DFT results

non-crystalline InGaZnO4 formed by cooling at 3 kelvin per picosecond, Ga atom (bonded to 4 O; 3.60 Å from the defect) at an O vacancy holding one H (charge +1; as H on metal; the missing O was bonded to 3 In; nearest metals In at 2.1 Å, In at 2.1 Å, In at 2.2 Å, Zn at 2.9 Å and Ga at 3.4 Å) by LAK on r2SCAN geometries (remark: such values missed their lab check; a learned potential made the glass) => gallium-71 quadrupolar coupling C_Q 11.7 MHz